DFT results

the transition state for hydrolysis of the Zr-O bond of the Zr(OH)₃-OZr(OH)₃ cluster model of ZrO₂ in water (3 further explicit waters, in pure water, hydrolysis; at this point: Zr-O breaks) was studied in ωB97M-V/SMD//B3LYP-D4, where its Zr-O Wiberg bond order (bond to the leaving group) equals 0.10 and its leaving-oxygen IAO charge equals -0.69 e.